Simulation summary

Crystal; Method; Remark; Result
single copper adatom on ruthenium (0001) subjected to 3% in-plane biaxial compression; transition-state theory on RPBE with r2SCAN+rVV10's prefactor; "not checked against measurements; only a scale, as the barrier is under 3 kT"; "rate per path of hopping in the easiest direction (100 °C) 1.3e+11 s⁻¹; rate per path of hopping in the easiest direction (250 °C) 2.7e+11 s⁻¹; rate per path of hopping in the easiest direction (400 °C) 4.2e+11 s⁻¹"
a single Mo adatom on Mo(110) with Sn in a quarter of its top layer; transition-state theory on r2SCAN+rVV10; "not checked against measurements; the added element's arrangement is assumed"; "rate per path of hopping in the easiest direction (25 °C) 5e-14 s⁻¹; rate per path of hopping in the easiest direction (100 °C) 8e-09 s⁻¹; rate per path of hopping in the easiest direction (250 °C) 0.0069 s⁻¹; rate per path of hopping in the easiest direction (400 °C) 13 s⁻¹"
single Mo adatom on fcc Co(100); transition-state theory on RPBE; the same calculation in r2SCAN+rVV10 missed its lab check on barriers; "rate per path of hopping in the easiest direction (25 °C) 6.9 s⁻¹; rate per path of hopping in the easiest direction (100 °C) 1400 s⁻¹; rate per path of hopping in the easiest direction (250 °C) 600000 s⁻¹; rate per path of hopping in the easiest direction (400 °C) 1.7e+07 s⁻¹"
W adatom on W(211); transition-state theory on RPBE with PBEsol's prefactor; the same calculation in r2SCAN+rVV10 missed its lab check on barriers; "rate per path of hopping in the easiest direction (25 °C) 0.047 s⁻¹; rate per path of hopping in the easiest direction (100 °C) 26 s⁻¹; rate per path of hopping in the easiest direction (250 °C) 35000 s⁻¹; rate per path of hopping in the easiest direction (400 °C) 1.9e+06 s⁻¹"
isolated Ru adatom on Cu(111) with 25% Sn in the top layer; transition-state theory on PBEsol with r2SCAN+rVV10's prefactor; "not checked against measurements; functionals disagree on its spin; the added element's arrangement is assumed"; "rate per path of hopping in the easiest direction (25 °C) 1100 s⁻¹; rate per path of hopping in the easiest direction (100 °C) 82000 s⁻¹; rate per path of hopping in the easiest direction (250 °C) 1.1e+07 s⁻¹; rate per path of hopping in the easiest direction (400 °C) 1.7e+08 s⁻¹"
isolated W adatom on Ta(110) with 25% Sn in the top layer; transition-state theory on RPBE with r2SCAN+rVV10's prefactor; "not checked against measurements; the added element's arrangement is assumed"; "rate per path of hopping in the easiest direction (25 °C) 2.1e-12 s⁻¹; rate per path of hopping in the easiest direction (100 °C) 1.7e-07 s⁻¹; rate per path of hopping in the easiest direction (250 °C) 0.063 s⁻¹; rate per path of hopping in the easiest direction (400 °C) 78 s⁻¹"
single Cu atom adsorbed on the Ir(111) surface at a biaxial tensile strain of 1.5%; transition-state theory on r2SCAN+rVV10; "not checked against measurements; the program warned about an electronic state"; "rate per path of hopping in the easiest direction (25 °C) 3.3e+09 s⁻¹; rate per path of hopping in the easiest direction (100 °C) 1.2e+10 s⁻¹; rate per path of hopping in the easiest direction (250 °C) 5.5e+10 s⁻¹"
isolated Ru adatom on TiN(111) with O adsorbed at full coverage on the would-be N sites of the next layer; transition-state theory on r2SCAN+rVV10; "this method missed its lab check on barriers; an idealized termination"; "rate per path of hopping in the easiest direction (25 °C) 2.5 s⁻¹; rate per path of hopping in the easiest direction (100 °C) 730 s⁻¹; rate per path of hopping in the easiest direction (250 °C) 460000 s⁻¹; rate per path of hopping in the easiest direction (400 °C) 1.6e+07 s⁻¹"
Co adatom on Ti(0001); transition-state theory on RPBE with PBEsol's prefactor; "the same calculation in r2SCAN+rVV10 missed its lab check on barriers; functionals disagree on its spin"; "rate per path of hopping in the easiest direction (25 °C) 5.3e+08 s⁻¹; rate per path of hopping in the easiest direction (100 °C) 3e+09 s⁻¹; rate per path of hopping in the easiest direction (250 °C) 2.2e+10 s⁻¹; rate per path of hopping in the easiest direction (400 °C) 6.5e+10 s⁻¹"
H/θ-TaN(0001) (single adatom, clean Ta-terminated surface); transition-state theory on RPBE with rev-vdW-DF2's prefactor; the same calculation in r2SCAN+rVV10 missed its lab check on barriers; "rate per path of hopping in the easiest direction (25 °C) 5.2e+07 s⁻¹; rate per path of hopping in the easiest direction (100 °C) 6.7e+08 s⁻¹; rate per path of hopping in the easiest direction (250 °C) 1.3e+10 s⁻¹; rate per path of hopping in the easiest direction (400 °C) 6.6e+10 s⁻¹"
atomic Ru on single-layer graphene (isolated adatom); transition-state theory on rev-vdW-DF2 with r2SCAN+rVV10's prefactor; the same calculation in r2SCAN+rVV10 missed its lab check on barriers; "rate per path of hopping in the easiest direction (25 °C) 370 s⁻¹; rate per path of hopping in the easiest direction (100 °C) 46000 s⁻¹; rate per path of hopping in the easiest direction (250 °C) 1.2e+07 s⁻¹; rate per path of hopping in the easiest direction (400 °C) 2.5e+08 s⁻¹"
single Cr atom adsorbed on Si(111) with a monolayer of H (one atop each top-layer Si atom); transition-state theory on HSE06//r2SCAN+rVV10 with r2SCAN+rVV10's prefactor; "the same calculation in r2SCAN+rVV10 missed its lab check on barriers; the program warned about an electronic state; may depend on the cell and k-mesh; only a scale, as the barrier is under 3 kT"; "rate per path of hopping in the easiest direction (250 °C) 1.8e+11 s⁻¹; rate per path of hopping in the easiest direction (400 °C) 3.1e+11 s⁻¹"
single Cu adatom on one pseudomorphic layer of Ru grown on Rh(111); transition-state theory on RPBE with PBEsol's prefactor; "not checked against measurements; the added element's arrangement is assumed; only a scale, as the barrier is under 3 kT"; "rate per path of hopping in the easiest direction (250 °C) 2.4e+11 s⁻¹; rate per path of hopping in the easiest direction (400 °C) 3.8e+11 s⁻¹"
a single Ag adatom on bare GaN(10-10); transition-state theory on HSE06//r2SCAN+rVV10 with r2SCAN+rVV10's prefactor; the same calculation in r2SCAN+rVV10 missed its lab check on barriers; "rate per path of hopping in the easiest direction (25 °C) 300000 s⁻¹; rate per path of hopping in the easiest direction (100 °C) 7.3e+06 s⁻¹; rate per path of hopping in the easiest direction (250 °C) 2.8e+08 s⁻¹; rate per path of hopping in the easiest direction (400 °C) 2.1e+09 s⁻¹"
one hydrogen atom adsorbed on the bare (0001) face of β-phase Si3N4; transition-state theory on PBEsol with r2SCAN+rVV10's prefactor; "the same calculation in r2SCAN+rVV10 missed its lab check on barriers; the surface is metastable, as it has a lower form"; "rate per path of hopping in the easiest direction (25 °C) 1.2e-21 s⁻¹; rate per path of hopping in the easiest direction (100 °C) 8.7e-15 s⁻¹; rate per path of hopping in the easiest direction (250 °C) 5.9e-07 s⁻¹; rate per path of hopping in the easiest direction (400 °C) 0.014 s⁻¹"
a single Fe adatom on Ni(111); transition-state theory on r2SCAN+rVV10 with RPBE's prefactor; this method missed its lab check on barriers; "rate per path of hopping in the easiest direction (25 °C) 4.6e+10 s⁻¹; rate per path of hopping in the easiest direction (100 °C) 1e+11 s⁻¹"